First-principles data

When a Zn atom (bonded to 4 O; 3.39 Å from the defect) at an O vacancy (charge +2; the missing O was bonded to 4 Zn; nearest metals Zn at 2.1 Å, Zn at 2.4 Å, Zn at 2.5 Å, Zn at 2.5 Å and Zn at 3.0 Å) in amorphous Ga-Zn oxide (Ga:Zn = 1:5) is calculated with r2SCAN (remark: not checked against measurements; a learned potential made the glass; without the cell's charged background, about 0.2 eV higher per unit of positive charge; with the core hole its sign may differ), the initial-state ΔBE(Zn 1s) vs. the Zn mean in the defect-free film is 0.10 eV and the change in the atom's initial-state Zn 1s binding energy on introducing the defect is 0.04 eV.
When an O atom (bonded to 3 In and 1 Ga; 3.43 Å from the defect) at interstitial H (charge -1; as a hydroxyl; nearest metals In at 2.5 Å, In at 2.5 Å, In at 2.8 Å, In at 3.0 Å and In at 3.3 Å) in amorphous In-Ga oxide (In:Ga = 3:1) is calculated with LAK on r²SCAN geometries (remark: such values missed their lab check; a learned potential made the glass; it may ionize in a larger cell; metals trap two of the electrons, and in HSE06 such forms are almost never as stable as charge +1; includes a lasting rearrangement of the glass), the NQCC C_Q for ¹⁷O is -2.99 MHz.